DFT results

crystal; space group; method; result
BaCaZnSb2; Cmc21; r2SCAN+rVV10; "rms vibrational amplitude of Zn in the a direction at 298 K 0.105 Å; root mean square displacement (RMSD) of Zn along the crystallographic b axis at 298 K 0.116 Å; root mean square atomic displacement (Zn, ∥ c, 298 K) 0.131 Å; rms vibrational amplitude of Sb in the a direction at 298 K 0.090 Å; root mean square displacement (RMSD) of Sb along the crystallographic b axis at 298 K 0.096 Å; root mean square atomic displacement (Sb, ∥ c, 298 K) 0.108 Å"
NiAs-type MgSe; -; r²SCAN; "root mean square atomic displacement (Mg, ∥ c, 298 K) 0.095 Å; rms displacement of Mg perpendicular to c at 298 K 0.109 Å; root mean square atomic displacement (Se, ∥ c, 298 K) 0.088 Å; rms displacement of Se perpendicular to c at 298 K 0.084 Å"
orthorhombic BaAlSi₄O₃N₅; Cmc2₁; r²SCAN; "rms vibrational amplitude of Ba in the a direction at 298 K 0.120 Å; root mean square displacement (RMSD) of Ba along the crystallographic b axis at 298 K 0.118 Å; root mean square atomic displacement (Ba, ∥ c, 298 K) 0.090 Å; rms vibrational amplitude of Al in the a direction at 298 K 0.068 Å; root mean square displacement (RMSD) of Al along the crystallographic b axis at 298 K 0.060 Å; root mean square atomic displacement (Al, ∥ c, 298 K) 0.071 Å"
Nb7Ru6B8; P6/m; r²SCAN; "root mean square atomic displacement (Nb, ∥ c, 298 K) 0.047 Å; rms displacement of Nb perpendicular to c at 298 K 0.049 Å; root mean square atomic displacement (Ru, ∥ c, 298 K) 0.058 Å; rms displacement of Ru perpendicular to c at 298 K 0.048 Å; root mean square atomic displacement (B, ∥ c, 298 K) 0.061 Å; rms displacement of B perpendicular to c at 298 K 0.067 Å"
Sr3AsN; Pnma; r2SCAN+rVV10; "rms vibrational amplitude of N in the a direction at 298 K 0.092 Å; root mean square displacement (RMSD) of N along the crystallographic b axis at 298 K 0.091 Å; root mean square atomic displacement (N, ∥ c, 298 K) 0.094 Å"
rhombohedral Sr₆Mn₅O₁₅; R32; r2SCAN+U; "root mean square atomic displacement (Sr, ∥ c, 298 K) 0.096 Å; rms displacement of Sr perpendicular to c at 298 K 0.085 Å; root mean square atomic displacement (Mn, ∥ c, 298 K) 0.063 Å; rms displacement of Mn perpendicular to c at 298 K 0.072 Å; root mean square atomic displacement (O, ∥ c, 298 K) 0.084 Å; rms displacement of O perpendicular to c at 298 K 0.097 Å"
trigonal Ca₃Mg₂Cu₂As₄; P3̄m1; r²SCAN; "root mean square atomic displacement (Ca, ∥ c, 298 K) 0.092 Å; rms displacement of Ca perpendicular to c at 298 K 0.098 Å; root mean square atomic displacement (Mg, ∥ c, 298 K) 0.097 Å; rms displacement of Mg perpendicular to c at 298 K 0.093 Å; root mean square atomic displacement (Cu, ∥ c, 298 K) 0.116 Å; rms displacement of Cu perpendicular to c at 298 K 0.093 Å"
orthorhombic Nb₇B₄C₄; Immm; r²SCAN; "rms vibrational amplitude of C in the a direction at 298 K 0.058 Å; root mean square displacement (RMSD) of C along the crystallographic b axis at 298 K 0.058 Å; root mean square atomic displacement (C, ∥ c, 298 K) 0.057 Å"